First-principles data

Formula & Symmetry & Theory & Result \\
\hline
CaPtSn$_4$ intermetallic & P2$_1$/m & r2SCAN & electrons per atom (filled shells, Pt 5d) 9.0; band centre from the Fermi level (filled shells, Pt 5d) -4.01 eV; electrons per atom (filled shells, Sn 5s) 1.6; band centre from the Fermi level (filled shells, Sn 5s) -7.33 eV; electrons per atom (filled shells, Sn 5p) 2.7; band centre from the Fermi level (filled shells, Sn 5p) -3.45 eV \\
magnesium nickel oxide MgNi$_4$O$_8$ & R$\bar{3}$m & r2SCAN+U & electrons per atom (filled shells, Ni 3d) 8.0; band centre from the valence band top (filled shells, Ni 3d) -3.42 eV; electrons per atom (filled shells, O 2p) 4.9; band centre from the valence band top (filled shells, O 2p) -3.11 eV \\